Calculated properties

Ta-substituted InGaZnO4 (R3m, 11.1% of the Zn sublattice, 1.4×10²¹ cm⁻³), periodically doped crystal, Ga and Zn segregated by layer, neutral dopants in a C_s configuration, cell held at the pristine r2SCAN size and shape, no spin-orbit interaction | LAK on r2SCAN geometries (remark: not checked against measurements; another form is close in energy, and other methods may prefer it) | mean energy of the lowest Ta d majority-channel level in the conduction band above the VB edge: 3.40 eV | bottom of the lowest majority-spin Ta d level in the conduction band, above the valence band edge: 3.38 eV | top of the lowest Ta d level in the majority-spin channel of the conduction band above the valence band maximum: 3.42 eV | degree of filling of the lowest majority-spin tantalum d impurity level in the conduction band: 100 % | percentage of the lowest majority-spin Ta d level in the conduction band residing on Ta: 74 %